We ran DFT-HSE06 on orthorhombic In$_{4}$AlP$_{3}$As$_{2}$ [Imm2] and found that its lattice parameter a is 4.157 Å, its lattice constant b is 20.85 Å, its cell length c is 5.892 Å, its mass density is 4.741 g/cm^3, its mean nearest-neighbour distance is 2.506 Å and its mean interatomic distance between arsenic and its 4 nearest neighbouring atoms is 2.581 Å.